Calculated properties

crystal  symmetry  method  remark  result
tetragonal Mg$_4$TeSe$_2$S  P-4m2  r2SCAN+rVV10  -  bulk over shear modulus 3.04; longitudinal sound speed 4.70 km/s; transverse sound speed 2.25 km/s; mean sound speed 2.53 km/s; Debye temperature 251 K; minimum lattice thermal conductivity 0.57 W/(m K)
V4Ru5Ir  C2/m  r²SCAN  -  volume 13.5 Å³/atom
ScHfAu4  P4/mmm  r²SCAN  -  mean interband ε2 from 800 to 2500 nm 15
orthorhombic In$_5$MgCa$_6$  Cmmm  r²SCAN  -  wavelength (dip in reflectance) 580 nm; reflectance (dip in reflectance) 54 %
trigonal Zn$_6$PdBa$_2$  P-3m1  r²SCAN  -  electrons per atom (filled shells, Ba 5p) 6.0; band centre from the Fermi level (filled shells, Ba 5p) -13.81 eV; electrons per atom (filled shells, Pd 4d) 9.6; band centre from the Fermi level (filled shells, Pd 4d) -3.06 eV; electrons per atom (filled shells, Zn 3d) 10; band centre from the Fermi level (filled shells, Zn 3d) -7.39 eV
monoclinic CoCuAg$_2$F$_6$  P2$_1$/c  HSE06  -  calculated band gap 3.02 eV
monoclinic Nd$_4$N$_2$Se$_3$  C2/c  r²SCAN  -  elastic constant (C44) 33.2 GPa; elastic constant (C55) 40.8 GPa; elastic constant (C66) 35.6 GPa; elastic constant (C15) 4.1 GPa; elastic constant (C25) -12.8 GPa; elastic constant (C35) -11.0 GPa
hexagonal Ga$_3$NiCa$_3$Ge$_2$  P-62m  r²SCAN  -  absorption of a small sphere in water (400 to 700 nm) 15 μm²/μm³; absorption of a small sphere in water (700 to 1350 nm) 4.4 μm²/μm³
C16H12CdCl2N4O2  C2/c  r2SCAN+rVV10 shifted to the HSE06 gap  -  onset of direct absorption at 1 per μm 4.08 eV; calculated onset above band gap 0.03 eV; onset of direct absorption at 10 per μm 4.27 eV; direct absorption at 589 nm 0.00 per μm; efficiency of an ideal solar cell 0.5 μm thick by direct absorption 0.0 %
As3 Cu1 O1 Sm2  Pnma, orthorhombic  r²SCAN  -  mean Bader basin volume (Sm) 17.5 Å³; mean Bader basin volume (Cu) 13.1 Å³; mean Bader basin volume (As) 24.8 Å³; mean Bader basin volume (O) 14.5 Å³
hexagonal PdSrP  P6$_3$/mmc  r²SCAN  -  reflectance (450 nm) 43 %; reflectance (550 nm) 50 %; reflectance (633 nm) 51 %; reflectance (650 nm) 50 %
Rb2ZrAs2S6  P-3  r2SCAN+rVV10  -  energy above hull 0.0 meV/atom; cohesive energy 4.01 eV/atom; density 3.40 g/cm³
La6CoIr2Pt  R3  r²SCAN  -  volume 29.6 Å³/atom
tetragonal AgCaSr$_2$Ba  P4/mmm  r²SCAN  -  elastic constant (C11) 33.1 GPa; elastic constant (C12) 9.7 GPa; elastic constant (C13) 8.7 GPa; elastic constant (C33) 33.3 GPa; elastic constant (C44) 9.0 GPa; elastic constant (C66) 7.6 GPa
monoclinic Pd$_3$MoV  C2/m  r²SCAN  -  nearest neighbours (Mo–Mo) 2.61 Å; nearest neighbours (Pd–Pd) 2.67 Å; nearest neighbours (Mo–Pd) 2.71 Å; nearest neighbours (V–Pd) 2.72 Å
tetragonal GaNi$_6$Mo  P4/mmm  r²SCAN  -  mean Bader charge (Mo) 0.78 e; mean Bader charge (Ni) -0.20 e; mean Bader charge (Ga) 0.40 e
orthorhombic Zn$_2$Rb$_2$F$_7$  Cmmm  r²SCAN  -  plasma frequency 1.30 eV; rms Fermi velocity 3.12 ×10⁵ m/s; resistivity times mean free path 90.8 ×10⁻¹⁶ Ω m²; lowest plasma frequency 0.14 eV; highest plasma frequency 2.24 eV; resistivity times mean free path along best axis 30.6 ×10⁻¹⁶ Ω m²
monoclinic Ga$_2$Ba$_3$Te$_6$  C2/c  r2SCAN+rVV10  -  electrons per atom (filled shells, Ba 5p) 6.0; band centre from the valence band top (filled shells, Ba 5p) -13.29 eV; electrons per atom (filled shells, Ga 4s) 1.1; band centre from the valence band top (filled shells, Ga 4s) -6.92 eV; electrons per atom (filled shells, Ga 4p) 2.0; electrons per atom (filled shells, Te 5s) 1.8
tetragonal Sn$_2$Ni$_9$Cr  P4/mmm  r²SCAN  -  volume 12.0 Å³/atom
cubic Mg$_3$NF$_3$  Pm-3m  r²SCAN  -  elastic constant (C11) 236 GPa; elastic constant (C12) 61.3 GPa; elastic constant (C44) 95.9 GPa
α-Al$_2$Ca$_3$N$_4$  -  HSE06  -  calculated least direct gap 3.50 eV; calculated band gap with spin-orbit coupling 3.42 eV
AcHI  R-3m  r2SCAN+rVV10  -  states at the Fermi level per eV per atom of its element (Ac 6d) 0.33; states at the Fermi level per eV per atom of its element (Ac 5f) 0.034; states at the Fermi level per eV per atom of its element (H 1s) 0.001; states at the Fermi level per eV per atom of its element (I 5p) 0.008
monoclinic C$_{16}$H$_{14}$N$_2$OS$_2$  C2  r2SCAN+rVV10  -  mean Bader basin volume (C) 10.4 Å³; mean Bader basin volume (H) 6.3 Å³; mean Bader basin volume (O) 17.7 Å³; mean Bader basin volume (N) 21.8 Å³; mean Bader basin volume (S) 25.5 Å³
triclinic C$_{12}$H$_{12}$AgCuN$_3$O$_7$  P-1  r2SCAN+rVV10  -  site moments (Cu) 0.66 μB
tetragonal Co$_5$MnSc$_2$B$_2$  P4/mbm  r²SCAN  -  formation energy -0.41 eV/atom
tetragonal Al$_2$HfSc  P4/mmm  r²SCAN  -  volume 19.0 Å³/atom
monoclinic ThCu$_2$Cs$_2$Te$_4$  C2/m  HSE06  -  calculated least direct gap 1.04 eV; calculated band gap with spin-orbit coupling 0.91 eV; calculated least direct gap with spin-orbit coupling 0.91 eV
tetragonal InRuSc$_2$  P4/mmm  r²SCAN  metallic, and in good metals electrons carry most of the heat  electronic thermal conductivity by Wiedemann Franz at 300 K 54 W/(m K); bulk over shear modulus 1.84; longitudinal sound speed 5.15 km/s; transverse sound speed 2.89 km/s; mean sound speed 3.22 km/s; Debye temperature 357 K; minimum lattice thermal conductivity 0.84 W/(m K)
Eu1 Fe2 P2  I4/mmm, tetragonal  r²SCAN  -  mean Bader charge (Eu) 1.41 e; mean Bader charge (Fe) 0.43 e; mean Bader charge (P) -1.14 e
monoclinic Rb$_2$Fr$_3$Br$_5$  C2/m  r2SCAN+rVV10  -  calculated least direct gap 4.49 eV; calculated band gap with spin-orbit coupling 4.28 eV; calculated least direct gap with spin-orbit coupling 4.30 eV
orthorhombic Cu$_3$PtY$_4$  Pmm2  r²SCAN  -  mean Bader basin volume (Y) 17.1 Å³; mean Bader basin volume (Pt) 30.8 Å³; mean Bader basin volume (Cu) 24.9 Å³
monoclinic AlW$_2$V$_2$  C2/m  r²SCAN  -  hydrostatic bulk modulus 201 GPa